Computed values

The band of the bend of OH bonded to Si (the 3rd highest in wavenumber of 3 such; one mode per cell) at the reacting site before the step Ge-O-H* + Hf(NMe2)4 → Ge-O-Hf(NMe2)3* + HNMe2 (earlier: GeCl4 binds at O-H and loses Cl as HCl, then H2O replaces the grafted group's Cl with OH, releasing HCl (three times)) on α-cristobalite SiO2(101) with 4.9 single silanols per nm² (1.6 nm² cell) was studied in PBEsol (remark: not checked against measurements), where its IR band intensity per simulation cell (electric field along the surface normal) equals 88 km/mol.